When TcPt₈ (I4/mmm, #139) is calculated with DFT (r2SCAN), the bulk modulus is 270 GPa.

We ran DFT (PBEsol) on Zr₃Ti₂Si₃ (P6₃/mcm, #193) and found that its bulk modulus is 144 GPa.